Calculated properties

At the transition-state theory with Eckart tunneling on ωB97M-V//ωB97X-D3(BJ) level, the gas-phase insertion SiH3N(CH3)2 + SiF2 → CH3N(CH3)SiH2SiHF2 (remark: this method missed its lab check on rates; may be far slower at low pressure) shows a log10 of the reaction probability per collision (100 °C, high-pressure limit) of -16.7, a log10 of the reaction probability per collision (200 °C, high-pressure limit) of -14.4, a log10 of the reaction probability per collision (300 °C, high-pressure limit) of -12.8 and a log10 of the reaction probability per collision (400 °C, high-pressure limit) of -11.8. At the r2SCAN+rVV10 level, a shorted capacitor of polar (Pca21) Hf0.5Zr0.5O2 (111) between Ru(0001) electrodes (6 cation planes thick, ordered alloy, hcp Ru strained to fit the film, abrupt single-domain model, polarization counted from cubic fluorite, with 1/2 O removed and 1/2 F added for each outermost cation at its top interface, polarized toward the top interface, at the interface that the polarization points away from) (remark: not checked against measurements) shows an areal density of contacts from the film's O to the electrode's Ru of 11.0 per nm², a shortest length of contacts from the film's O to the electrode's Ru of 1.98 Å, a mean length of contacts from the film's O to the electrode's Ru of 2.18 Å, an areal density of contacts from the film's Zr to the electrode's Ru of 17.7 per nm², a shortest length of contacts from the film's Zr to the electrode's Ru of 2.95 Å and a mean length of contacts from the film's Zr to the electrode's Ru of 3.43 Å. According to r2SCAN ΔSCF on r2SCAN+rVV10 geometries, a C atom (in C14H17Ru; bonded to H, 2 C and Ru, and to Ir of the surface) of the adsorbed product of the step Ru(EtCp)2 → C14H17Ru* + H* (Ru(EtCp)2 dissociates at a C-H bond of an ethyl's CH3) on clean Ir(111) surface (coverage 0.98 per nm²) (remark: its lab check passed, but had no case like this; the product may have lower forms) has a core-level C 1s binding energy (from the Fermi level, calibrated to one measured line) of 284.50 eV. According to DD-RSH-CAM, Rh on C's site in 4H-SiC in P63mc (on the 2a site with 4 Si neighbours at a mean 1.89 Å) (remark: less sure for a partly filled d or f shell; a charge may not be stable) has a transition level above valence band (+1/0) of 2.62 eV, a transition level below conduction band (+1/0) of 0.72 eV, a transition level above valence band (0/-1) of 2.73 eV and a transition level below conduction band (0/-1) of 0.61 eV. At the r2SCAN+rVV10 level, O-deficient orthorhombic Pca2_1 ZrO₂ with uncompensated vacancies on 3.12% of the O sites ((001) film at +2% biaxial strain, Zr32O62 cell, single domain, axis 1 the long one and 3 along the polarization as counted from fluorite) (remark: not checked against measurements) shows a piezoelectric constant d33,f of a clamped film (along its normal) of -8.72 pm/V. According to binary-encounter-Bethe (BEB) theory on Hartree-Fock orbitals with an ωB97M-V threshold, gaseous PCl2Br (name: bromodichlorophosphine) (remark: not checked against measurements) has an electron-impact ionization rate coefficient (Maxwellian electrons, kT = 2 eV) of 2.7e-16 m³/s, an electron-impact ionization rate coefficient (Maxwellian electrons, kT = 3 eV) of 2.5e-15 m³/s, an electron-impact ionization rate coefficient (Maxwellian electrons, kT = 5 eV) of 1.7e-14 m³/s and an electron-impact ionization rate coefficient (Maxwellian electrons, kT = 10 eV) of 9.2e-14 m³/s. According to r2SCAN+rVV10//rev-vdW-DF2, Ni₂Si(102) in Pnma, no. 62 (outer planes as cut: Ni/Ni/Si/Si at depths of 0.0/0.5/0.7/0.8 Å, axes: 5.0 × 3.7 × 7.0 Å) (remark: not checked against measurements) has a work function of 4.8 eV. When Ni2Si (Pnma) is measured, the work function is 4.94 eV. According to a mean-field microkinetic model on optB88-vdW//rev-vdW-DF2 (worse than guessing on published processes), the Ni(acac)2/purge/AlCl₃/purge/H₂/purge sequence for thermal ALD of NiAl on Al/Ni-terminated NiAl(110) (doses: 10 Pa for 2 s then 100 Pa for 10 s then 100 Pa for 10 s, with 5 s purges, acac: acetylacetonate) (remark: this model missed its lab check; the model has no sink for the precursor's carbon, so any that stays limits growth; saturation is unsure, as dense layers rebuild the surface; no growth of NiAl, with solid Al2O3 favoured; that may be false, as this functional puts deposition too far uphill; not yet steady) has a net Al growth per cycle (200 °C) of 0.00 atoms/nm², a net Ni growth per cycle (200 °C) of 0.044 atoms/nm², a net Al growth per cycle (300 °C) of 0.0054 atoms/nm² and a net Ni growth per cycle (300 °C) of 0.00 atoms/nm². According to HSE06 on r2SCAN+rVV10 geometries, a slab model of the tetragonal Hf₀.₅Zr₀.₅O₂ (001) surface (P42/nmc, free-standing, 4 cation layers) (indexed on a 3.6 × 3.6 × 5.2 Å cell, Hf and Zr in alternate planes, with 2 × (O replaced by 2 F) on each face per 26 Å² cell) (remark: not checked against measurements) has an energy of the crystal that it was cut from relative to the bulk monoclinic (P21/c) phase of 124.3 meV per cation. At the LAK on r2SCAN geometries level, a Zn atom (neighbours O at 1.96, 1.98, 2.00 and 2.21 Å; nearest metal Ga at 2.88 Å; 2.46 Å from the defect) at an O vacancy (charge +1; the missing O was bonded to 2 Ga and 1 Zn; nearest metals Ga at 1.7 Å, Zn at 1.9 Å, Zn at 2.5 Å, Ga at 3.2 Å and Zn at 3.6 Å) in amorphous oxide of Ga and Zn in the atomic ratio 1:2 (remark: a learned potential made the glass; this form is never the stable one in HSE06) shows a net s spin on the atom (in its PAW sphere) of 0.002 electrons, a net p spin on the atom (in its PAW sphere) of 0.003 electrons and a net d spin on the atom (in its PAW sphere) of 0.006 electrons. At the HSE06-D3(BJ)//r2SCAN+rVV10 with a CCSD(T) cluster correction level, the etch step F(g) → F (on the site's own Si), with the surface's Si-Si parted (the first reaction of F• near the Si-Ge back bond of (*Ge)(*Si)SiF2; once the site has reacted with 1 F2) on (100)-(2×1) Si₀.₅Ge₀.₅ with one F on each dimer atom (at a site where one Si atom starts bonded to F at 1.59, F at 1.59, Si at 2.34, Ge at 2.38 Å, 1.22 nm² cell) (remark: not checked against measurements; one random arrangement of the alloy) shows a reaction energy (from the separated reactants to the product) of -3.94 eV. At the r2SCAN+rVV10 level, the band of the up-and-down vibration of H bonded to three Ru (one mode per cell) at the reacting site before the step NMe2* + H* → HNMe2 (earlier: HNMe2 dissociates at a bond to H) on clean Ru(0001) surface (1.0 nm² cell) (remark: not checked against measurements) shows an infrared intensity (per cell, field normal to the surface) of 0.0 km/mol. According to transition-state theory on optB88-vdW//r2SCAN+rVV10, the reaction Ru(tmm)(CO)3 → Ru(tmm)(CO)2* + CO* (Ru(tmm)(CO)3 = tricarbonyl(trimethylenemethane)ruthenium) at a full inhibitor layer of trimethoxy(propyl)silane (bound by Si(nPr)(OMe)3 → SiC5H13O2* + CH2O* + ½ H2; 2.0 per nm²) on clean W(110) surface (1.48 nm² cell, gas at 10 Pa) (remark: not checked against measurements; a spectator ligand has slipped on or left its metal; from a constrained structure, not a true saddle; other bonds change too; the inhibitors move aside, over an unknown barrier; the product can fall back, so it assumes a further step that takes 1 s; the top may be a constrained point on the way into the layer; with estimated vibrations) has a log10 of the net rate per site in s⁻¹, ignoring competing reactions (150 °C) of -19.1, a log10 of the net rate per site in s⁻¹, ignoring competing reactions (250 °C) of -16.2 and a log10 of the net rate per site in s⁻¹, ignoring competing reactions (350 °C) of -15.7. According to r2SCAN+SOC, KCu₄As₂ in R3̄m, no. 166 (r2SCAN structure) has a mean Fermi velocity of 6.87 ×10⁵ m/s. According to PBE0-D3(BJ)/SMD//B3LYP-D4, the aqueous-phase reaction between Si(CH₃)₄ and HF forming CH₄ and SiF(CH₃)₃ (undissociated molecules at 1 mol/L in pure water, no explicit solvent) (remark: checked against only a few measurements; the continuum hydrates HF too weakly) has a Gibbs energy of reaction at 25 °C of -136.2 kJ/mol. At the r2SCAN + a Boltzmann size-effect model level, Ti₃AlC₂ MAX phase ((0001) top surface, current along [11-20], single crystal with fully diffuse surfaces) (remark: not checked against measurements; its bulk resistivity comes from a calculation that missed its lab check) shows a thin-film resistivity at 295 K (5 nm thick) of 17.5 μΩ cm, a thin-film resistivity at 295 K (10 nm thick) of 14.8 μΩ cm and a thin-film resistivity at 295 K (20 nm thick) of 13.4 μΩ cm. At the LAK on r2SCAN geometries level, an H atom (neighbours Zn at 2.20 Å (which has 4 O), In at 2.25 Å (5 O); nearest O at 1.83 and 2.63 Å; H at 0.787 Å) at an O vacancy holding two H (charge +1; as H2; the missing O was bonded to 2 In and 2 Zn; nearest metals In at 2.1 Å, Zn at 2.3 Å, In at 2.6 Å, Zn at 3.0 Å and Ga at 3.4 Å) in amorphous phase of In-Ga-Zn-O with 1:1:2 cation stoichiometry (remark: not checked against measurements; a learned potential made the glass; it may ionize in a larger cell; this form is never the stable one in HSE06) shows an isotropic ¹H hyperfine coupling of 150 MHz, a principal ¹H hyperfine value (smallest in size) of 148 MHz, a principal ¹H hyperfine value (middle in size) of 150 MHz and a principal ¹H hyperfine value (largest in size) of 152 MHz. According to scalar-relativistic MP2, an isolated neutral Cl–Cr atom pair (lowest electronic state found, spin-unrestricted) (remark: unlike r2SCAN's) has a net number of unpaired spins (0.8 Å apart) of 1 and a net number of unpaired spins (0.9 Å apart) of 1. At the PBEsol on r2SCAN+rVV10 geometries level, a freestanding (011)-oriented HfO₂ thin film 8 cation layers thick, cut from the ferroelectric orthorhombic Pca2_1 phase (polar axis c, with 1 NH3 taken up on each face per 37 Å² cell) (remark: not checked against measurements; includes the effect of the field from its faces' net charge; it may have no barrier to the lower form; only metastable) shows an excess energy per surface area (mean of both faces, relative to the crystal and free NH3 at 0 K) of 1.198 J/m² and an energy relative to the bulk monoclinic (P21/c) phase and free NH3 at 0 K of 407.1 meV per cation. At the r2SCAN meta-GGA level, an O atom (bonded to 3 In; to 4 In without the defect; 1.36 Å from the defect) at interstitial H (charge +1; as a hydroxyl; nearest metals In at 2.6 Å, In at 2.6 Å, In at 2.7 Å, In at 2.8 Å and In at 2.8 Å) in amorphous In-Zn oxide (In:Zn = 1:1) (remark: not checked against measurements; a learned potential made the glass; includes a lasting rearrangement of the glass; without the cell's charged background, about 0.2 eV higher per unit of positive charge; with the core hole its sign may differ) shows an initial-state O 1s binding-energy shift (relative to its element's mean in the defect-free film) of 0.38 eV and an initial-state O 1s binding-energy shift (relative to the same atom without the defect) of -0.35 eV. At the HSE06 hybrid DFT level, Mg diffusing interstitially in monoclinic ZrO₂ (path: the lowest for long-range travel, charge +2) (remark: a rival form or path lies close; not checked against measurements) shows a lowest principal value of the saddle's elastic dipole less the ground state's orientation average (positive if it expands the crystal) of 1.2 eV, a middle principal value of the saddle's elastic dipole less the ground state's orientation average (positive if it expands the crystal) of 9.2 eV and a highest principal value of the saddle's elastic dipole less the ground state's orientation average (positive if it expands the crystal) of 20.4 eV. According to r2SCAN meta-GGA, an O atom (bonded to 2 Ga and 2 Zn; to 2 Ga and 1 Zn without the defect; 3.34 Å from the defect) at interstitial H (charge +1; as a hydroxyl; nearest metals Zn at 2.4 Å, Ga at 2.6 Å, Ga at 2.6 Å, Zn at 2.8 Å and Zn at 2.8 Å) in amorphous oxide of Ga and Zn in the atomic ratio 5:1 (remark: not checked against measurements; a learned potential made the glass; without the cell's charged background, about 0.2 eV higher per unit of positive charge; with the core hole its sign may differ) has an initial-state O 1s binding-energy shift (relative to its element's mean in the defect-free film) of 0.16 eV and an initial-state O 1s binding-energy shift (relative to the same atom without the defect) of 0.49 eV. According to ωB97X-D3(BJ), the reactant complex of the gas-phase ligand exchange Cu(acac)2 + Zn(C2H5)2 → Cu(C2H5)(acac) + Zn(C2H5)(acac) (doublet; acac: acetylacetonate) has a Zn-O distance (bond that the reaction forms) of 2.35 Å and a Zn-O Mayer bond order (bond that the reaction forms) of 0.07. According to ωB97X-D3(BJ), gaseous AsFBr⁻ (singlet, anion of: bromofluoroarsenic) (remark: a ground state's spin is unsure) has a harmonic wavenumber (mode 1 of 3 in ascending order) of 157 cm-1, a harmonic wavenumber (mode 2 of 3 in ascending order) of 257 cm-1 and a harmonic wavenumber (mode 3 of 3 in ascending order) of 569 cm-1.